crystal  case  theory  remark  W 4f7/2 core-level binding energy (CLBE, Fermi-level reference, aligned to one measured peak) [eV]
clean Si-Co-Si trilayer-terminated CoSi2(111)  W atom (in Cl5W; bonded to 5 Cl, and to Co and Si of the surface) of reacted WCl6 (split into Cl5W (on Co and Si) and Cl (on Si)), coverage 0.91 per nm²  PBEsol ΔSCF on r2SCAN+rVV10 geometries  its lab check passed, but had no case like this; its calibration, in a metal, may not carry over; other products may be lower; less sure for a transition metal in a compound  32.37